Zr3RhIr2Sn3 (No. 189) was studied in DFT (r2SCAN), where its density equals 10.78 g/cm³, its energy above competing phases equals 10 meV/atom, its cohesive energy equals 6.00 eV/atom and its states at Fermi level equals 0.18 per eV per atom. CeFe4B4 (P42/n) was studied in DFT (PBE), where its net magnetic moment equals 0.00 μB per atom.